MgCu$_{3}$ (R-3m), (11-20) face, t$_{film}$ = 6.8 Å / PET-OMAD-S (machine-learned potential) / surface energy γ: 1.16 J/m^2
Zr$_{2}$AlN MAX phase, (10-10) face, t$_{film}$ = 14.0 Å / PBEsol / surface energy γ: 2.40 J/m^2
alpha-manganese sulfide, (001) face, t$_{film}$ = 10.2 Å / SevenNet-l3i5 (machine-learned potential) (remark: not the ground state) / surface energy γ: 0.21 J/m^2
niobium, (110) face, t$_{film}$ = 9.3 Å / SevenNet-0 (machine-learned potential) / surface energy γ: 2.41 J/m^2 [lab value: Nb (Im-3m): mean surface energy = 2.1 J/m² (high temperature, printed temperature unit doubtful)]
yttrium orthovanadate (I4$_{1}$/amd), (110) face, t$_{film}$ = 5.0 Å / WC / surface energy γ: 0.84 J/m^2
CrB-type niobium monoboride, (001) face, t$_{film}$ = 9.5 Å / MACE-MPA-0 (machine-learned potential) / surface energy γ: 2.88 J/m^2
tantalum pentoxide (Pmmn), (100) face, t$_{film}$ = 9.6 Å / PBE (remark: doubtful: it includes the strain energy of another functional's geometry) / surface energy γ: 0.67 J/m^2
Sr-122 (I4/mmm), (101) face, t$_{film}$ = 11.3 Å / PET-OMat-S (machine-learned potential) / surface energy γ: 0.91 J/m^2